Calculated properties

r²SCAN predicts that amorphous Zn43In33Ga24 oxide (remark: a learned potential made the glass) has an ε(0) of 14.3.
r²SCAN predicts that melt-quenched amorphous In0.43Zn0.32Hf0.25O1.465 (remark: a learned potential made the glass) has an ε(0) of 17.7.
r²SCAN gives melt-quenched amorphous Al0.78Mg0.22O1.39 (remark: a learned potential made the glass) an ε(0) of 8.66.
r²SCAN predicts that melt-quenched amorphous La0.61Hf0.39O1.695 (remark: a learned potential made the glass) has an ε(0) of 22.4.
r²SCAN predicts that melt-quenched amorphous HfAlOxNy (Hf:Al = 80:20, O:N = 54:46) (remark: a learned potential made the glass) has an ε(0) of 21.6.
r²SCAN predicts that melt-quenched amorphous Zn0.63Ga0.26Sn0.11O1.24 (remark: a learned potential made the glass) has an ε(0) of 13.0.
r²SCAN predicts that melt-quenched amorphous Al0.53La0.19Y0.18Hf0.1O1.55 (remark: a learned potential made the glass) has an ε(0) of 14.9.
r²SCAN gives melt-quenched amorphous Ge0.23As0.19Se0.58 (remark: a learned potential made the glass) an ε(0) of 12.3.
r²SCAN predicts that melt-quenched amorphous Si0.7Zn0.24Al0.06O1.73 (remark: a learned potential made the glass) has an ε(0) of 5.33.
r²SCAN gives melt-quenched amorphous La0.83Si0.12Al0.05O1.56 (remark: a learned potential made the glass) an ε(0) of 22.6.
r²SCAN gives amorphous La50Hf24Lu13Zr13 oxide (remark: a learned potential made the glass) an ε(0) of 21.2.
r²SCAN predicts that amorphous Pb48Ge17Te35 oxide (remark: a learned potential made the glass) has an ε(0) of 16.7.
r²SCAN predicts that melt-quenched amorphous ZrOxNy (O:N = 50:50) (remark: a learned potential made the glass) has an ε(0) of 27.4.
r²SCAN gives melt-quenched amorphous Ga0.2Ge0.09Te0.31Se0.4 (remark: a learned potential made the glass) an ε(0) of 17.4.
r²SCAN predicts that melt-quenched amorphous Si0.94Al0.06O1.97 (remark: a learned potential made the glass) has an ε(0) of 3.98.
r²SCAN predicts that amorphous (Al2O3)0.342(ZrO2)0.456(TiO2)0.201 (remark: a learned potential made the glass) has an ε(0) of 15.5.